Calculated properties

Crystal  Space group  Functional  Mean distance between the potassium site and the 6 closest atoms [Å]
KRbBi2S4  C2  HSE06  3.318